Task: estimate the DD-RSH-CAM result for GaAl3As4 [Cm].
Answer: calculated energy band gap 1.91 eV
In the lab, Ga0.25Al0.75As (alloy, F-43m) shows a band gap of 2.0 eV (300 K, indirect, Schottky barrier photoresponse).